Calculated properties

HSE06 gives interstitial O near the a-Al$_2$O$_3$/a-InGaZn$_4$O$_7$ interface (depth of 0.1 Å in amorphous Al$_2$O$_3$ from interface 1, 2 O neighbor(s) in charge state +2, 2 Al and 3 Zn neighbor(s) in charge state -2) (remark: one site in one model; a metastable level; includes a wider rearrangement of the stack; the defect moves or rebonds away from this site; not converged with the cell's size; this method missed its lab check) a transition level above valence band of amorphous InGaZn4O7 (-1/-2) of 1.18 eV, a transition level below conduction band of amorphous InGaZn4O7 (-1/-2) of 1.29 eV, a transition level above valence band of amorphous Al2O3 (-1/-2) of 1.04 eV and a transition level below conduction band of amorphous Al2O3 (-1/-2) of 4.40 eV.
r2SCAN gives substitutional carbon (C_O) with additional hydrogen near the a-HfO$_2$/a-InGaZn$_4$O$_7$ heterointerface (within non-crystalline HfO$_2$, 0.2 Å from interface no. 1) (remark: one site in one model; one charge is only metastable; the passivant doesn't stay bonded at the defect; includes a wider rearrangement of the stack; its depth differs with its charge; the same calculation in HSE06 missed its lab check) a transition level above valence band of amorphous InGaZn4O7 (+1/0) of 2.81 eV.